Computed values

When gaseous WOCl is calculated with ωB97M(2)//PBE0-D3(BJ), the energy of the broken-symmetry doublet relative to the quartet is 51.5 kJ/mol. When gaseous Mo(iPr-amd)3 (iPr-amd: N,N'-diisopropylacetamidinato) is calculated with ωB97M-V//PBE0-D3(BJ), the broken-symmetry doublet–quartet energy difference, E(BS doublet) − E(quartet) is 87.5 kJ mol⁻¹. We ran PBE0-D3(BJ) on gaseous TaH2 and found that its broken-symmetry doublet–quartet energy difference, E(BS doublet) − E(quartet) is 28.7 kJ mol⁻¹. We ran ωB97M(2)//PBE0-D3(BJ) on gaseous Mo(acac)3 (acac: acetylacetonate) and found that its energy of the broken-symmetry doublet relative to the quartet is 60.4 kJ/mol. When gaseous ZrBr is calculated with PBE0-D3(BJ) (remark: spin-orbit coupling is treated only roughly; a ground state's spin is unsure), the broken-symmetry doublet–quartet energy difference, E(BS doublet) − E(quartet) is 23.1 kJ mol⁻¹. When gaseous CoCl2(AsH3) is calculated with PBE0-D3(BJ), the broken-symmetry doublet–quartet energy difference, E(BS doublet) − E(quartet) is 69.0 kJ mol⁻¹. We ran PBE0-D3(BJ) on gaseous RuHI2 and found that its broken-symmetry doublet–quartet energy difference, E(BS doublet) − E(quartet) is 52.0 kJ mol⁻¹. We ran r2SCAN-D4//PBE0-D3(BJ) on gaseous CoCl2(NH2Me) and found that its broken-symmetry doublet–quartet energy difference, E(BS doublet) − E(quartet) is 48.0 kJ mol⁻¹. When gaseous MoI3 is calculated with ωB97M(2)//PBE0-D3(BJ), the broken-symmetry doublet–quartet energy difference, E(BS doublet) − E(quartet) is 66.8 kJ mol⁻¹. When gaseous CoCl2(py) (py: pyridine) is calculated with r2SCAN-D4//PBE0-D3(BJ), the broken-symmetry doublet–quartet energy difference, E(BS doublet) − E(quartet) is 53.9 kJ mol⁻¹. When gaseous CrCl3 is calculated with ωB97M-V//PBE0-D3(BJ), the broken-symmetry doublet–quartet energy difference, E(BS doublet) − E(quartet) is 89.3 kJ mol⁻¹. When gaseous RuCl is calculated with ωB97M-V//PBE0-D3(BJ) (remark: spin-orbit coupling is treated only roughly), the broken-symmetry doublet–quartet energy difference, E(BS doublet) − E(quartet) is 61.5 kJ mol⁻¹. We ran PBE0-D3(BJ) on gaseous WOBr and found that its energy of the broken-symmetry doublet relative to the quartet is 55.5 kJ/mol. We ran ωB97M-V//PBE0-D3(BJ) on gaseous RhCl2 and found that its broken-symmetry doublet–quartet energy difference, E(BS doublet) − E(quartet) is 43.3 kJ mol⁻¹. When gaseous MoOCl is calculated with ωB97M-V//PBE0-D3(BJ), the energy of the broken-symmetry doublet relative to the quartet is 37.3 kJ/mol. When gaseous RhF2 is calculated with PBE0-D3(BJ), the broken-symmetry doublet–quartet energy difference, E(BS doublet) − E(quartet) is 38.5 kJ mol⁻¹. We ran PBE0-D3(BJ) on gaseous VI2 and found that its broken-symmetry doublet–quartet energy difference, E(BS doublet) − E(quartet) is 81.7 kJ mol⁻¹. When gaseous Co(nacnac)2 (nacnac: N,N'-dimethyl-2,4-pentanediiminato) is calculated with ωB97M(2)//PBE0-D3(BJ), the broken-symmetry doublet–quartet energy difference, E(BS doublet) − E(quartet) is 12.6 kJ mol⁻¹. We ran PBE0-D3(BJ) on gaseous CoCl2(SMe2) and found that its broken-symmetry doublet–quartet energy difference, E(BS doublet) − E(quartet) is 71.7 kJ mol⁻¹. We ran r2SCAN-D4//PBE0-D3(BJ) on gaseous RhF4 and found that its energy of the broken-symmetry doublet relative to the quartet is 56.2 kJ/mol. We ran ωB97M-V//PBE0-D3(BJ) on gaseous IrHF5 and found that its broken-symmetry doublet–quartet energy difference, E(BS doublet) − E(quartet) is 52.6 kJ mol⁻¹. We ran ωB97M(2)//PBE0-D3(BJ) on gaseous TaCl2 (remark: a ground state's spin is unsure) and found that its broken-symmetry doublet–quartet energy difference, E(BS doublet) − E(quartet) is 19.0 kJ mol⁻¹. We ran r2SCAN-D4//PBE0-D3(BJ) on gaseous MoHI2 and found that its broken-symmetry doublet–quartet energy difference, E(BS doublet) − E(quartet) is 57.1 kJ mol⁻¹. We ran r2SCAN-D4//PBE0-D3(BJ) on gaseous IrCl2 (remark: spin-orbit coupling is treated only roughly) and found that its broken-symmetry doublet–quartet energy difference, E(BS doublet) − E(quartet) is 41.6 kJ mol⁻¹.